Zr₂NiN₂ (#139) was studied in DFT (r2SCAN), where its shear modulus μ equals 138 GPa and its modulus of elasticity equals 347 GPa. Within DFT (r2SCAN), the (110) surface plane of Ni₂GeP (#57) (no spin) is found to have an E_surf of 1.27 J m-2. AuAg (#166) was studied in DFT (r2SCAN), where its magnetic moment per atom equals 0.00 μB per atom. Within AFQMC on cohesion (against r2SCAN), aluminum sulfide (#167) is found to have a cohesive energy correction ΔE_coh from AFQMC of 0.11 eV atom⁻¹. Within r2SCAN+rVV10, MgCd3Te4 (Amm2) is found to have a magnetic moment per atom of 0.00 μB per atom. The (110) surface plane of IrZr₂ (#140) was studied in DFT (r2SCAN), where its E_surf equals 1.89 J m-2. In experiments on Cr2Te3 (P-31c), the density is 7 g/cm³. chromium(III) telluride (#163) was studied in DFT (r2SCAN), where its crystallographic density Dx equals 6.28 g cm⁻³, its E_hull (compound itself excluded from the hull) equals -8 meV per atom, its cohesion energy equals 3.22 eV atom⁻¹ and its DOS at the Fermi level equals 0.23 per eV per atom. Within hybrid DFT (HSE06), V₂Ca₃O₇ (#36) is found to have an atomic volume of 11.5 Å3/atom.